{"compound": "phosphorus solute at the Σ11[1-10](113) symmetrical tilt grain boundary in face-centered cubic rhodium", "system": "one solute atom per 0.84 nm²", "method": "DFT-PBEsol", "remark": "the same calculation in r2SCAN missed its lab check", "minimum segregation energy over all sites, relative to a substitutional site in bulk Rh (negative if bound) [eV]": -0.61}